Calculated properties

Within HSE06 ΔSCF on r2SCAN+rVV10 geometries, an O atom (bonded to C and Hf) of intact adsorbed Hf(OMe)4 on hydroxylated m-HfO2(-111) slab with 2.3 singly coordinated and 2.3 bridge-bonded OH groups per nm² of surface (coverage 0.76 per nm²) (remark: not checked against measurements; a bond of the surface opens) is found to have an O 1s core-level shift with respect to O bound to C and Hf in gaseous hafnium tetramethoxide of -0.34 eV. Within r2SCAN ΔSCF, an O atom (neighbours Ga at 1.87 Å (which has 4 O), Ga at 1.91 Å (3 O), In at 2.12 Å (5 O); 3.0 Å from the defect) at an O vacancy (charge 0; the missing O was bonded to 1 In, 1 Ga and 1 Zn; nearest metals Ga at 1.5 Å, Zn at 1.7 Å, In at 2.1 Å, Ga at 2.8 Å and Ga at 3.3 Å) in amorphous InGaZnO4 of low density (5.53 g/cm³) (remark: not checked against measurements; a learned potential made the glass) is found to have an O 1s binding energy relative to the average for oxygen in the defect-free film of 0.56 eV.